Calculations on the (010) surface of HfTiO4 (Pc) (14.2 Å film) with GLLB-SC yield a computed smallest direct gap of 4.934 eV.
With PBE, we obtain for the SnSiO4 (010) surface (Cmmm) (12.9-Å-thick slab) (remark: doubtful: it includes the strain energy of another functional's geometry) a surface formation energy of 1.0 J/m2.
With LDA, we obtain for the CrB-type nickel monoboride (001) surface (5.9-Å-thick slab) an electron work function of 5.5 eV.
With PBEsol, we obtain for ZrSiC2 (Cm) a mean atomic volume of 13 Å3/atom.
With PBE, we obtain for Al substituting for Sn (site 1 of 2) in SnGeSiN4 (Pm) (1 in 4) (remark: doubtful) a net spin magnetization integrated over the cell of 0.174 Bohr magnetons and a maximum local spin moment of 0.105 Bohr magnetons.
Calculations on a two-dimensional (2D) nanosheet of WSSe (R3m) (3L) with WC yield a reciprocal of the direction-averaged inverse hole effective mass of 0.839 m₀.
With revPBE, we obtain for TiHfN (Cmmm) (remark: doubtful: it includes the strain energy of another functional's geometry) a formation energy from the elements of -1.3 eV per atom.
With PBEsol, we obtain for the TiSi2-type titanium digermanide (100) surface (5.0-Å-thick slab) an electron work function of 4.0 eV.
Calculations on P substituting for O (PO) (site 1 of 2) in GeSiO4 (C222_1) (site fraction 1/16) with mBJ yield a net spin magnetization integrated over the cell of 1 Bohr magnetons and a maximum local spin moment of 0.420 Bohr magnetons.
With PBE, we obtain for the TiNbO4 (100) surface (Cmmm) (6.7-Å-thick slab) a mean nearest-neighbour (NN) spacing of 1.911 angstrom, a z_max − z_min of the slab's atomic positions of 6.259 angstrom and a minimum atomic pair distance r_min of 1.820 angstrom.
Calculations on a neutral H interstitial in monoclinic HfO2 (P21/c) (24-atom cell, Hf-rich) with PBEsol yield an E_f of 2.4 eV.
Calculations on a (001) slab of silica (~9 Å thick) with PBE0@PBE yield a computed smallest direct gap of 6.364 eV.